DFT results

r²SCAN+rVV10 gives (001)-oriented polar orthorhombic Hf₀.₅Zr₀.₅O₂ (space group Pca2_1) between short-circuited (110)-oriented molybdenum electrodes (8 cation planes thick, ordered alloy, bcc Mo strained to fit the film, abrupt single-domain model, polarization counted from cubic fluorite, with Sc in place of all the outermost cations and 1/2 O removed for each outermost cation at its top interface, polarized away from the top interface, at the interface that the polarization points toward) (remark: not checked against measurements; the film reconstructed here) an areal density of contacts from the film's O to the electrode's Mo of 11.4 per nm², a shortest length of contacts from the film's O to the electrode's Mo of 2.07 Å, a mean length of contacts from the film's O to the electrode's Mo of 2.16 Å, an areal density of contacts from the film's Hf to the electrode's Mo of 13.9 per nm², a shortest length of contacts from the film's Hf to the electrode's Mo of 2.80 Å and a mean length of contacts from the film's Hf to the electrode's Mo of 3.30 Å.